r2SCAN+rVV10 predicts that ZnMo6Te6 [C2] has a Mo–Mo nearest-neighbor distance of 2.62 Å, a minimum zinc–tellurium bond distance d_min of 2.66 Å and a minimum molybdenum–tellurium bond distance d_min of 2.80 Å.
r2SCAN meta-GGA predicts that orthorhombic AuGa [Pnma] has a bare Drude plasma energy of 6.33 eV, a minimum unscreened ħω_p over polarizations of 5.20 eV, a lowest bulk plasmon energy of 12.27 eV, a Q_LSP (−ε′/ε″) at 633 nm of 0.64, a solar energy absorption of an opaque layer of 27 % and a visible light transmittance of a 10 nm film of 13 %.
r2SCAN+rVV10 predicts that Al2Te2BrCl [Cm] has an elastic tensor component C44 of 6.0 GPa, an elastic tensor component C55 of 8.0 GPa, an elastic tensor component C66 of 4.8 GPa, an elastic tensor component C15 of -3.8 GPa, an elastic tensor component C25 of 1.5 GPa and an elastic tensor component C35 of -0.1 GPa.
r2SCAN meta-GGA gives hexagonal Na3Eu3AlP4 [P63mc] a magnetic moment per atom of 1.91 Bohr magnetons per atom.